Simulation summary

DFT-PBEsol run on ZnV₂N in No. 63 finished: E_f = -0.77 eV per atom
DFT (r2SCAN) run on Zn₂Ir₄KAs₂ in No. 123 finished: E_f = -0.31 eV per atom
DFT (r2SCAN) run on Cu₆GeSi₂S₉ in No. 44 finished: E_f = -0.50 eV per atom
DFT (r2SCAN) run on Sn₉Ta₇Ti₁₁C₁₂ in No. 157 finished: E_f = -0.71 eV per atom